First-principles data

ZrFe4Zn in F-43m; r2SCAN; lightness (L*): 80; CIELAB a*: -5; CIELAB yellow-blue coordinate b*: 8; CIELAB chroma: 9
La2Pt6AlGe in C2/m; r2SCAN; number of electrons in occupied 3p states per Al atom: 2.1; centre of gravity of the occupied Al 3p states with respect to the Fermi energy: -3.72 eV; number of electrons in occupied 4s states per Ge atom: 1.4; centre of gravity of the occupied Ge 4s states with respect to the Fermi energy: -9.84 eV; number of electrons in occupied 4p states per Ge atom: 2.9; centre of gravity of the occupied Ge 4p states with respect to the Fermi energy: -4.24 eV
orthorhombic intermetallic PtAu2Zn6 in Fmmm, No. 69; r2SCAN; ΔEf: -0.27 eV atom⁻¹
orthorhombic BaMnSnS4 (barium manganese tin sulfide) in Fdd2, No. 43; r2SCAN+rVV10 shifted to the HSE06 gap; refractive index n along [100] at λ = 589 nm: 2.32; n (E ∥ b, λ = 589 nm): 2.24; index of refraction for c-polarized light (589 nm): 2.42
Mg2ZnO3 in Cc; r2SCAN; electron density-of-states effective mass: 0.33 m0; conduction band effective density of states Nc at 300 K: 4.8e+18 cm^-3; energy separation to the next conduction band: 4.69 eV; hole effective mass: 3.2 m0; m*_DOS,h: 7.2 m0; effective density of states at the valence band edge at 300 K: 4.9e+20 cm^-3
triclinic Cu4P3Se4 in P-1, No. 2; r2SCAN; bulk modulus divided by modulus of rigidity: 1.70; longitudinal wave velocity: 3.83 km/s; sound velocity vT (shear mode): 2.20 km/s; mean sound speed: 2.44 km/s; Debye temperature TD: 268 K; minimum lattice contribution to the thermal conductivity: 0.62 W/(m·K)
LaCuZnFeO6 in Pc; r2SCAN+U; mean net atomic charge of La from Bader analysis: 2.18 e; mean net atomic charge of Cu from Bader analysis: 1.26 e; mean net atomic charge of Zn from Bader analysis: 1.37 e; mean net atomic charge of Fe from Bader analysis: 1.93 e; mean net atomic charge of O from Bader analysis: -1.12 e
Y2Ag4Zn3 in Fmmm; r2SCAN; electronic DOS at the Fermi energy: 0.50 per eV per atom